Simulation summary

In2 La2 Ni1 Pt3 [P3m1, no. 156], V_In⁰ (next to 6 Pt), relative to the pure elements, supercell of 32 atoms by HSE06 hybrid DFT (remark: doubtful: it includes the strain energy of another functional's geometry) -> energy of formation 2.33 eV
(010) Mg3 S1 Se2 surface [Cc, no. 9], 12.4 Å thick film by N12-SX -> calculated energy gap 4.01 eV
Cu1 Fe3 Sc2 [P63/mmc, no. 194] by GGA-PBEsol -> min. optical phonon freq. at Γ (imag. as negative) 111.8 cm⁻¹
(100) Cr3 O8 Zn2 surface [C2/m, no. 12], 9.5 Å thick film by HSE06 hybrid DFT -> electron affinity χ 4.97 eV
Ag3 La4 Pd1 [Pmm2, no. 25], V_Ag⁰ (site 3 of 3), 32-atom supercell by HISS -> density of states N(E) averaged over approximately EF ± 0.4 eV 0.798 states/eV per atom
Ba1 In4 Zn1 [Cmcm, no. 63] by GGA-PBEsol -> min. optical phonon freq. at Γ (imag. as negative) 31.72 cm⁻¹
Pd1 Pt1 Si4 [Fdd2, no. 43] by HISS -> PtSi2–PdSi2 mixing energy (Pnnm endmembers as reference) 3.021 meV/atom
Pb5SnSSe5 [P1], Bi substituting for Pb (site 4 of 5), 1 in 15 by PET-OMAD-S (machine-learned potential) -> substitution energy E_sub 0.55 eV